{"formula": "Hf2Co4Ga3", "sg": "C2/m", "xc": "PET-OMat-S (machine-learned potential)", "minimum optical phonon frequency ω_min at the Γ point (imaginary modes negative) [cm^-1]": 66.61}
{"formula": "Sn2SeSC2N2F2", "sg": "Pmn21", "xc": "r2SCAN+rVV10", "ΔE_f [eV/atom]": -0.65}
{"formula": "MgTl2SnS4", "sg": "I-42m", "case": "neutral Sn vacancy, 32-atom cell", "xc": "hybrid DFT (HSE06)", "remark": "doubtful: the cell's symmetry or starting geometry may have kept it from a lower structure", "computed largest spacing between adjacent energy levels near the Fermi level [eV]": 1.311, "computed energy of the lowest unoccupied state relative to the highest occupied state [eV]": 0.000}
{"formula": "Sc₆RuTe₂", "sg": "P31m, no. 157", "case": "substitutional Mo on the Sc site (11-fold site), 1-in-18 replacement", "xc": "hybrid DFT (HSE06)", "remark": "doubtful: the cells may differ in a second way, such as a distortion that only some of them made, so their differences needn't come from the stated change", "average DOS within approximately ±0.4 eV of the Fermi level [states/eV per atom]": 0.535}
{"formula": "MgScZnIn", "sg": "F4̄3m, no. 216", "case": "(110) slab, 16.8 Å thick film", "xc": "hybrid DFT (HSE06)", "remark": "doubtful: it includes the strain energy of another functional's geometry", "E_surf [J/m²]": 0.89}
{"formula": "LiMnSb", "sg": "P4/nmm, no. 129", "case": "neutral Li-on-Mn antisite, cell size N_atoms = 24", "xc": "r2SCAN+rVV10", "remark": "doubtful: the moment doesn't fit the electron count, so bands are partly filled on this k-mesh", "computed largest spacing between adjacent energy levels near the Fermi level [eV]": 0.618, "computed energy of the lowest unoccupied state relative to the highest occupied state [eV]": 0.000}
{"formula": "Mg₃La₂Zn₃", "sg": "R3m, no. 160", "case": "(112̄0) slab, 12.5 Å thick film", "xc": "SG4", "remark": "doubtful: it includes the strain energy of another functional's geometry", "E_surf [J/m²]": 1.04}
{"formula": "FeRu₂Sn₃", "sg": "Imma, no. 74", "xc": "MS-B86bl", "remark": "doubtful: it includes the strain energy of another functional's geometry", "ΔE_f [eV/atom]": -0.16}